Calculations on CaPtAgGe2 in F222, No. 22 (in the SrPtAgGe2 lattice) with PBEsol yield a lowest zone-center optical phonon frequency (negative if imaginary) of 28.62 cm-1.
Calculations on ZrSnS2Se2 in Imm2, No. 44 with PBEsol yield a lowest zone-center optical phonon frequency (negative if imaginary) of 27.08 cm-1.
With PBEsol, we obtain for BaAsF in Cmcm, No. 63 a lowest zone-center optical phonon frequency (negative if imaginary) of 79.27 cm-1.
With r2SCAN, we obtain for CaMg2P2 in P-3m1, No. 164 ([0001] axis strained uniaxially by -1.2%) a lowest zone-center optical phonon frequency (negative if imaginary) of 171.6 cm-1, a mean phonon thermal conductivity κph at a temperature of 300 K of 9.236 W m-1 K-1, a lattice thermal conductivity κ⊥ (normal to c) at room temperature of 9.570 W m-1 K-1, a phonon thermal conductivity along the c-axis at room temperature of 8.568 W m-1 K-1 and an orientation-averaged phonon thermal conductivity at room temperature for isotopically pure material of 9.512 W m-1 K-1.
Calculations on Sc5C3N in P6_3mc, No. 186 with PBEsol yield a lowest zone-center optical phonon frequency (negative if imaginary) of 34.64 cm-1.
With optPBE-vdW, we obtain for BaSiO3 (barium metasilicate) in Pm-3m, No. 221 (in the SrSiO3 lattice) a lowest zone-center optical phonon frequency (negative if imaginary) of 290.1 cm-1.
Calculations on TiPd2Zn in I4/mmm with PET-OMAD-S (machine-learned potential) yield a lowest zone-center optical phonon frequency (negative if imaginary) of 113.4 cm-1.
Calculations on ScBiO3 in Cc, No. 9 (-1.5% (100) biaxial strain) with PBEsol yield a lowest zone-center optical phonon frequency (negative if imaginary) of 20.42 cm-1, a one-third of the trace of the high-frequency dielectric tensor of 6.101 and a directionally averaged long-wavelength refractive index of 2.470.
Calculations on SrCa2NAs in P4/mmm, No. 123 with PET-OMAD-S+D3(BJ) (machine-learned potential) yield a lowest zone-center optical phonon frequency (negative if imaginary) of 60.62 cm-1.
Calculations on SrRuCoAs2 in I-4m2, No. 119 with MACE-MPA-0 (machine-learned potential) yield a lowest zone-center optical phonon frequency (negative if imaginary) of 95.40 cm-1.
With r2SCAN+D3(BJ)-ATM, we obtain for ordered Cs1.5Rb0.5Te in P-4m2, No. 115 (at 0.5 gigapascals) a lowest zone-center optical phonon frequency (negative if imaginary) of 35.65 cm-1, a one-third of the trace of the high-frequency dielectric tensor of 3.348, a directionally averaged long-wavelength refractive index of 1.830 and a linear birefringence (e-ray index minus o-ray index) of 0.001.
With r2SCAN, we obtain for Ti2CoSi in F-43m, No. 216 (in the Ti2CoGa lattice) a lowest zone-center optical phonon frequency (negative if imaginary) of 190.1 cm-1.
With PET-MAD-S 1.6 (machine-learned potential), we obtain for CsClI6 in R-3m a lowest zone-center optical phonon frequency (negative if imaginary) of -53.71 cm-1.
Calculations on Na2PbSb2 in Ibam, No. 72 with PBEsol yield a lowest zone-center optical phonon frequency (negative if imaginary) of 14.74 cm-1.
Calculations on Bi4SeTe5 in R-3m (+0.8% uniaxial strain along [1-100]) with r2SCAN+rVV10 yield a lowest zone-center optical phonon frequency (negative if imaginary) of 15.16 cm-1.
Calculations on SnTi2S6 in C2/m, No. 12 (in the SnTi2Se6 lattice) with r2SCAN+rVV10 yield a lowest zone-center optical phonon frequency (negative if imaginary) of 19.71 cm-1.
Calculations on Cd5SnS5Te in P3m1, No. 156 (in the Pb5SnS5Te lattice) with PBEsol yield a lowest zone-center optical phonon frequency (negative if imaginary) of -30.70 cm-1.
Calculations on Sr2AgAuO4 in C2/m, No. 12 with r2SCAN yield a lowest zone-center optical phonon frequency (negative if imaginary) of 66.20 cm-1, a one-third of the trace of the high-frequency dielectric tensor of 5.697 and a directionally averaged long-wavelength refractive index of 2.387.
With r2SCAN, we obtain for CdTlGaSe2Te2 in C2 a lowest zone-center optical phonon frequency (negative if imaginary) of 42.65 cm-1.
With PET-MAD-S 1.6+D3(BJ) (machine-learned potential), we obtain for SrMoSe4 in I4_1/a, No. 88 a lowest zone-center optical phonon frequency (negative if imaginary) of 25.99 cm-1.
With PET-OMat-S (machine-learned potential), we obtain for NbCo5 in P-62m, No. 189 (in the MnCo5 lattice) a lowest zone-center optical phonon frequency (negative if imaginary) of 171.7 cm-1.
With PET-OMat-S (machine-learned potential), we obtain for Rb2LiBi in Cmcm, No. 63 (+2% (001) biaxial strain) a lowest zone-center optical phonon frequency (negative if imaginary) of 34.55 cm-1.
With LDA, we obtain for MgIrGa in I4mm, No. 107 a lowest zone-center optical phonon frequency (negative if imaginary) of 172.0 cm-1.
Calculations on B2NP in I-42d with PET-MAD-S 1.6 (machine-learned potential) yield a lowest zone-center optical phonon frequency (negative if imaginary) of 408.7 cm-1, a mean phonon thermal conductivity κph at a temperature of 300 K of 173.6 W m-1 K-1, a lattice thermal conductivity κ⊥ (normal to c) at room temperature of 181.7 W m-1 K-1, a phonon thermal conductivity along the c-axis at room temperature of 157.5 W m-1 K-1 and an orientation-averaged phonon thermal conductivity at room temperature for isotopically pure material of 185.2 W m-1 K-1.